DFT results

With collision-limit rate theory on r²SCAN-D4//ωB97X-D3(BJ), we obtain for the vapor-phase ligand metathesis of NbF5 with TiCl4 giving NbClF4 and TiCl3F (remark: not checked against measurements; no saddle was found, and the real rate may be far lower; one step's saddle wasn't found in DFT) a log10 rate constant (upper bound, cm3 molecule-1 s-1, 100 °C, high-P limit) of -9.7, a log10 rate constant (upper bound, cm3 molecule-1 s-1, 200 °C, high-P limit) of -9.7, a log10 rate constant (upper bound, cm3 molecule-1 s-1, 300 °C, high-P limit) of -9.6 and a log10 rate constant (upper bound, cm3 molecule-1 s-1, 400 °C, high-P limit) of -9.6. Calculations on the gas-phase oxidative addition Rh(MeCp) + H2 → RhH2(MeCp) with collision theory for hard spheres 5 Å across (remark: not checked against measurements; no saddle was found, and the real rate may be far lower; needs a change of spin, so may be far slower; may be far slower at low pressure) yield an upper limit of log10 of the reaction rate constant in cm³ per molecule per second (S = 0 pathway, 100 °C, P → ∞) of -8.8, an upper limit of log10 of the reaction rate constant in cm³ per molecule per second (S = 0 pathway, 200 °C, P → ∞) of -8.8, an upper limit of log10 of the reaction rate constant in cm³ per molecule per second (S = 0 pathway, 300 °C, P → ∞) of -8.7 and an upper limit of log10 of the reaction rate constant in cm³ per molecule per second (S = 0 pathway, 400 °C, P → ∞) of -8.7. With collision theory for hard spheres 5 Å across, we obtain for the gas-phase reaction Al(CH3)3 + Si(O)(OSiH3)3 → Al(CH2)(CH3)2 + Si(OH)(OSiH3)3 (second reactant: a molecular model of a non-bridging oxygen, which is an Si-O radical; surface modeled: silica) (remark: not checked against measurements; no saddle was found, and the real rate may be far lower; the pair has a much lower bound form, so the molecule may stay on the site instead; the pair may be trapped as a complex) a log10 rate constant (upper bound, cm3 molecule-1 s-1, 100 °C, high-P limit) of -9.5, a log10 rate constant (upper bound, cm3 molecule-1 s-1, 200 °C, high-P limit) of -9.5, a log10 rate constant (upper bound, cm3 molecule-1 s-1, 300 °C, high-P limit) of -9.4 and a log10 rate constant (upper bound, cm3 molecule-1 s-1, 400 °C, high-P limit) of -9.4. Calculations on the oxidative addition reaction Ni(PF3)3 + SiH2Cl2 → NiH(SiHCl2)(PF3)3 in the gas phase with collision-limit rate theory on ωB97M-V//ωB97X-D3(BJ) (remark: this method missed its lab check on rates; no saddle was found, and the real rate may be far lower; may be far slower at low pressure; the bond is only partly broken in the product) yield a log10 rate constant (upper bound, cm3 molecule-1 s-1, 100 °C, high-P limit) of -9.6, a log10 rate constant (upper bound, cm3 molecule-1 s-1, 200 °C, high-P limit) of -9.6, a log10 rate constant (upper bound, cm3 molecule-1 s-1, 300 °C, high-P limit) of -9.8 and a log10 rate constant (upper bound, cm3 molecule-1 s-1, 400 °C, high-P limit) of -10.4. Calculations on the gas-phase oxidative addition IrCp(CO) + SiH2Cl2 → Ir(SiH2Cl)CpCl(CO) with collision theory for hard spheres 5 Å across (remark: not checked against measurements; no saddle was found, and the real rate may be far lower; needs a change of spin, so may be far slower; may be far slower at low pressure) yield an upper limit of log10 of the reaction rate constant in cm³ per molecule per second (S = 0 pathway, 100 °C, P → ∞) of -9.6, an upper limit of log10 of the reaction rate constant in cm³ per molecule per second (S = 0 pathway, 200 °C, P → ∞) of -9.5, an upper limit of log10 of the reaction rate constant in cm³ per molecule per second (S = 0 pathway, 300 °C, P → ∞) of -9.5 and an upper limit of log10 of the reaction rate constant in cm³ per molecule per second (S = 0 pathway, 400 °C, P → ∞) of -9.5. Calculations on the gas-phase abstraction NbH3Cp2 + H → NbH2Cp2 + H2 with collision theory for hard spheres 5 Å across (remark: not checked against measurements; no saddle was found, and the real rate may be far lower) yield a log10 rate constant (upper bound, cm3 molecule-1 s-1, 100 °C, high-P limit) of -8.7, a log10 rate constant (upper bound, cm3 molecule-1 s-1, 200 °C, high-P limit) of -8.6, a log10 rate constant (upper bound, cm3 molecule-1 s-1, 300 °C, high-P limit) of -8.6 and a log10 rate constant (upper bound, cm3 molecule-1 s-1, 400 °C, high-P limit) of -8.5. Calculations on the gas-phase protolysis CuCl + HI → CuI + HCl with collision theory for hard spheres 5 Å across (remark: not checked against measurements; no saddle was found, and the real rate may be far lower) yield a log10 rate constant (upper bound, cm3 molecule-1 s-1, 100 °C, high-P limit) of -9.5, a log10 rate constant (upper bound, cm3 molecule-1 s-1, 200 °C, high-P limit) of -9.5, a log10 rate constant (upper bound, cm3 molecule-1 s-1, 300 °C, high-P limit) of -9.4 and a log10 rate constant (upper bound, cm3 molecule-1 s-1, 400 °C, high-P limit) of -9.4. With collision-limit rate theory on ωB97M-V//ωB97X-D3(BJ), we obtain for the protolytic elimination of HCl from ZnCl2 + H2O2 to form Zn(OOH)Cl in the gas phase (remark: this method missed its lab check on rates; no saddle was found, and the real rate may be far lower) a log10 rate constant (upper bound, cm3 molecule-1 s-1, 100 °C, high-P limit) of -21.3, a log10 rate constant (upper bound, cm3 molecule-1 s-1, 200 °C, high-P limit) of -18.6, a log10 rate constant (upper bound, cm3 molecule-1 s-1, 300 °C, high-P limit) of -16.8 and a log10 rate constant (upper bound, cm3 molecule-1 s-1, 400 °C, high-P limit) of -15.6. With collision-limit rate theory on PBE0-D3(BJ)//ωB97X-D3(BJ), we obtain for the gas-phase ligand exchange MoBr4 + BH3 → MoHBr3 + BH2Br (remark: not checked against measurements; no saddle was found, and the real rate may be far lower) a log10 rate constant (upper bound, cm3 molecule-1 s-1, 100 °C, high-P limit) of -11.7, a log10 rate constant (upper bound, cm3 molecule-1 s-1, 200 °C, high-P limit) of -10.8, a log10 rate constant (upper bound, cm3 molecule-1 s-1, 300 °C, high-P limit) of -10.1 and a log10 rate constant (upper bound, cm3 molecule-1 s-1, 400 °C, high-P limit) of -9.7. With collision-limit rate theory on ωB97M-V//ωB97X-D3(BJ), we obtain for the oxidative addition reaction Co(CO)2(NO) + HI → CoHI(CO)2(NO) in the gas phase (remark: this method missed its lab check on rates; no saddle was found, and the real rate may be far lower; spin-contaminated; one step's saddle wasn't found in DFT; may be far slower at low pressure; the path may end in a higher isomer of the product) a log10 rate constant (upper bound, cm3 molecule-1 s-1, 100 °C, high-P limit) of -9.6, a log10 rate constant (upper bound, cm3 molecule-1 s-1, 200 °C, high-P limit) of -9.5, a log10 rate constant (upper bound, cm3 molecule-1 s-1, 300 °C, high-P limit) of -9.6 and a log10 rate constant (upper bound, cm3 molecule-1 s-1, 400 °C, high-P limit) of -9.8. Calculations on the vapor-phase ligand metathesis of Ta(CH3O)5 with BH3 giving TaH(CH3O)4 and BH2OCH3 with collision theory for hard spheres 5 Å across (remark: not checked against measurements; no saddle was found, and the real rate may be far lower) yield a log10 rate constant (upper bound, cm3 molecule-1 s-1, 100 °C, high-P limit) of -9.2, a log10 rate constant (upper bound, cm3 molecule-1 s-1, 200 °C, high-P limit) of -9.2, a log10 rate constant (upper bound, cm3 molecule-1 s-1, 300 °C, high-P limit) of -9.1 and a log10 rate constant (upper bound, cm3 molecule-1 s-1, 400 °C, high-P limit) of -9.1. Calculations on the gas-phase protolysis Ni(tmeda)Cl2 + CH3OH → Ni(tmeda)(CH3O)Cl + HCl (tmeda: tetramethylethylenediamine) with collision-limit rate theory on ωB97M-V//ωB97X-D3(BJ) (remark: this method missed its lab check on rates; no saddle was found, and the real rate may be far lower) yield a log10 rate constant (upper bound, cm3 molecule-1 s-1, 100 °C, high-P limit) of -24.3, a log10 rate constant (upper bound, cm3 molecule-1 s-1, 200 °C, high-P limit) of -21.3, a log10 rate constant (upper bound, cm3 molecule-1 s-1, 300 °C, high-P limit) of -19.3 and a log10 rate constant (upper bound, cm3 molecule-1 s-1, 400 °C, high-P limit) of -17.9. Calculations on the vapor-phase ligand metathesis of TaF5 with Al(C2H5)3 giving Ta(C2H5)F4 and Al(C2H5)2F with collision theory for hard spheres 5 Å across (remark: not checked against measurements; no saddle was found, and the real rate may be far lower) yield a log10 rate constant (upper bound, cm3 molecule-1 s-1, 100 °C, high-P limit) of -9.6, a log10 rate constant (upper bound, cm3 molecule-1 s-1, 200 °C, high-P limit) of -9.6, a log10 rate constant (upper bound, cm3 molecule-1 s-1, 300 °C, high-P limit) of -9.5 and a log10 rate constant (upper bound, cm3 molecule-1 s-1, 400 °C, high-P limit) of -9.5. With collision-limit rate theory on r²SCAN-D4//ωB97X-D3(BJ), we obtain for the protolytic elimination of HF from InF3 + CH3OH to form In(CH3O)F2 in the gas phase (remark: the same calculation in ωB97M-V missed its lab check on rates; no saddle was found, and the real rate may be far lower) a log10 rate constant (upper bound, cm3 molecule-1 s-1, 100 °C, high-P limit) of -12.7, a log10 rate constant (upper bound, cm3 molecule-1 s-1, 200 °C, high-P limit) of -12.0, a log10 rate constant (upper bound, cm3 molecule-1 s-1, 300 °C, high-P limit) of -11.5 and a log10 rate constant (upper bound, cm3 molecule-1 s-1, 400 °C, high-P limit) of -11.2. Calculations on the vapor-phase ligand metathesis of NbCl5 with AlI3 giving NbCl4I and AlClI2 with collision-limit rate theory on ωB97M-V//ωB97X-D3(BJ) (remark: not checked against measurements; no saddle was found, and the real rate may be far lower) yield a log10 rate constant (upper bound, cm3 molecule-1 s-1, 100 °C, high-P limit) of -9.8, a log10 rate constant (upper bound, cm3 molecule-1 s-1, 200 °C, high-P limit) of -9.7, a log10 rate constant (upper bound, cm3 molecule-1 s-1, 300 °C, high-P limit) of -9.7 and a log10 rate constant (upper bound, cm3 molecule-1 s-1, 400 °C, high-P limit) of -9.7. Calculations on the vapor-phase ligand metathesis of ScCl3 with Al(C2H5)3 giving Sc(C2H5)Cl2 and Al(C2H5)2Cl with collision-limit rate theory on r²SCAN-D4//ωB97X-D3(BJ) (remark: not checked against measurements; no saddle was found, and the real rate may be far lower; the pair may be trapped as a complex) yield a log10 rate constant (upper bound, cm3 molecule-1 s-1, 100 °C, high-P limit) of -11.4, a log10 rate constant (upper bound, cm3 molecule-1 s-1, 200 °C, high-P limit) of -10.8, a log10 rate constant (upper bound, cm3 molecule-1 s-1, 300 °C, high-P limit) of -10.4 and a log10 rate constant (upper bound, cm3 molecule-1 s-1, 400 °C, high-P limit) of -10.1. With collision theory for hard spheres 5 Å across, we obtain for the vapor-phase ligand metathesis of GaF3 with AlI3 giving GaF2I and AlFI2 (remark: not checked against measurements; no saddle was found, and the real rate may be far lower; the pair may be trapped as a complex) a log10 rate constant (upper bound, cm3 molecule-1 s-1, 100 °C, high-P limit) of -9.6, a log10 rate constant (upper bound, cm3 molecule-1 s-1, 200 °C, high-P limit) of -9.6, a log10 rate constant (upper bound, cm3 molecule-1 s-1, 300 °C, high-P limit) of -9.6 and a log10 rate constant (upper bound, cm3 molecule-1 s-1, 400 °C, high-P limit) of -9.5. With collision-limit rate theory on r²SCAN-D4//ωB97X-D3(BJ), we obtain for the gas-phase ligand exchange HfCl4 + AlH(CH3)2 → HfHCl3 + Al(CH3)2Cl (remark: not checked against measurements; no saddle was found, and the real rate may be far lower) a log10 rate constant (upper bound, cm3 molecule-1 s-1, 100 °C, high-P limit) of -12.8, a log10 rate constant (upper bound, cm3 molecule-1 s-1, 200 °C, high-P limit) of -11.9, a log10 rate constant (upper bound, cm3 molecule-1 s-1, 300 °C, high-P limit) of -11.3 and a log10 rate constant (upper bound, cm3 molecule-1 s-1, 400 °C, high-P limit) of -10.9. Calculations on the protolytic elimination of HCl from InCl3 + N2H4 to form In(NH2NH)Cl2 in the gas phase with collision-limit rate theory on r²SCAN-D4//ωB97X-D3(BJ) (remark: the same calculation in ωB97M-V missed its lab check on rates; no saddle was found, and the real rate may be far lower; the pair may be trapped as a complex) yield a log10 rate constant (upper bound, cm3 molecule-1 s-1, 100 °C, high-P limit) of -22.3, a log10 rate constant (upper bound, cm3 molecule-1 s-1, 200 °C, high-P limit) of -19.5, a log10 rate constant (upper bound, cm3 molecule-1 s-1, 300 °C, high-P limit) of -17.7 and a log10 rate constant (upper bound, cm3 molecule-1 s-1, 400 °C, high-P limit) of -16.4. Calculations on the vapor-phase ligand metathesis of AlCl3 with Zn(C2H5)2 giving Al(C2H5)Cl2 and Zn(C2H5)Cl with collision theory for hard spheres 5 Å across (remark: not checked against measurements; no saddle was found, and the real rate may be far lower) yield a log10 rate constant (upper bound, cm3 molecule-1 s-1, 100 °C, high-P limit) of -9.6, a log10 rate constant (upper bound, cm3 molecule-1 s-1, 200 °C, high-P limit) of -9.5, a log10 rate constant (upper bound, cm3 molecule-1 s-1, 300 °C, high-P limit) of -9.5 and a log10 rate constant (upper bound, cm3 molecule-1 s-1, 400 °C, high-P limit) of -9.4.